1. (101) surface of α-cristobalite SiO2 with 4.9 Q³ silanols/nm², band of the bend of OH bonded to Si (mixed with the Si-O stretch of OH bonded to Si; motion of the slab's own bonds; the higher in wavenumber of 2 such; one mode per cell) at the reacting site before the step O-HfCl3* + Me2NNH2 → O-HfCl2(NHNMe2)* + HCl (earlier: HfCl4 binds at O-H and loses Cl as HCl), 1.6 nm² cell: PBEsol (remark: not checked against measurements; rough, from few k-points) sum of the two in-plane components of the infrared intensity per cell 120 km/mol